First-principles data

adlayer of EtCp on Al-terminated NiAl(100), 1.49 nm² surface supercell
functional: rev-vdW-DF2
remark: not checked against measurements; a forced packing, past saturation
integral formation energy per adsorbate at 5.4 nm⁻², CH4(g)/H2(g) references: 6.77 eV

NH* on Al/Cu-terminated η2-CuAl(001) (b < c < a), 1.23 nm² surface supercell
functional: r²SCAN+rVV10//rev-vdW-DF2
remark: not checked against measurements; the surface itself rearranges; at best metastable in rev-vdW-DF2
integral formation energy per adsorbate at 8.9 nm⁻², NH3(g)/H2(g) references: -0.72 eV